First-principles data

According to PBEsol, BiSc₃N₂ (P6₃/mmc, hexagonal) has an enthalpy of formation of -1.57 eV per atom.